Calculated properties

When substitutional Cu on the Sn site in chalcopyrite zinc tin antimonide (1-in-8 replacement) is calculated with DFT-r2SCAN, the lattice constant a is 6.278 Å, the lattice constant c is 12.47 Å, the mean distance from the doped site to its 4 nearest neighbours is 2.546 Å and the change in volume per atom is -2.667 %.

We ran DFT-HSE06 on substitutional Pb on the Sb site (site 3 of 3) in Pt2SnSb3 [#6] (dopant: Pb, 8.33%) and found that its density of states within about 0.4 eV of the Fermi level is 0.231 states/eV per atom.

When the (110) surface of Mg4ZrAg5 [P4/mmm] (6.8 Å film) is calculated with DFT-HSE06, the work function is 3.85 eV.

We ran DFT-r2SCAN on a neutral Ca-on-Mg antisite defect (4-fold site) in CaMg2Al2N4 [#8] (27-atom cell, chemical potentials of the pure elements) and found that its formation energy is 0.86 eV.

When substitutional Co on the Mo site in epsilon-molybdic oxide (1-in-8 replacement) is calculated with DFT-HSE06 (remark: doubtful: it includes the strain energy of another functional's geometry), the substitution energy is 7.81 eV.

When Ta substituting for Ti in Mg2ZrTiO6 [P4mm] (1 in 4) is calculated with DFT (LDA) (remark: doubtful), the net spin moment of the cell is 0.111 μB and the largest spin moment on one atom is 0.033 μB.

When ordered In0.2Al0.8P0.8As0.2(010) surface [#44] (slab thickness = 7.9 Å) is calculated with HSEsol+SOC, the electron affinity is 4.15 eV.

We ran rMS-RPBEl on CaMgCu2P2 [#164] (remark: doubtful: it includes the strain energy of another functional's geometry) and found that its formation energy is -0.61 eV/atom.

We ran BEEF-vdW on Ti2PdSi2 [#127] and found that its volume is 14.9 Å³/atom.

We ran PBEsol+D3 on full-Heusler Ba2AuSb(110) surface (slab thickness = 8.6 Å) (remark: doubtful: it includes the strain energy of another functional's geometry) and found that its surface energy is 0.72 J/m2.

We ran DFT-HSE06 on a neutral Mn-on-Na antisite (site 3 of 3) in Na2MnSiSe4 [P-4] (32-atom cell) and found that its calculated widest gap near the Fermi level is 2.667 eV, its calculated gap between filled and empty levels is 0.122 eV, its net spin moment of the cell is 4 μB and its largest spin moment on one atom is 4.485 μB.

When Ag3HfF7 [#8] is calculated with DFT-PBEsol, the mean electronic relative permittivity is 3.243 and the long-wavelength refractive index (mean over directions) is 1.801.

When ordered Hg0.4Zn0.6Se0.8Te0.2 [#44] is calculated with MACE-MPA-0 (machine-learned potential) (remark: without LO-TO splitting), the highest zone-center phonon is 205 cm-1.

We ran MS-PBEl on WMo2Cr(110) surface [#123] (slab thickness = 6.5 Å) and found that its density of states within about 0.2 eV of the Fermi level is 0.950 states/eV per atom.

We ran BLYP+D3(BJ) on CN(010) surface [#58] (slab thickness = 10.6 Å) (remark: doubtful) and found that its work function is 3.94 eV.

When ordered TaW4.5Mo0.5(10-10) surface [#164] (slab thickness = 3.9 Å) is calculated with DFT-HSE06, the work function is 4.25 eV.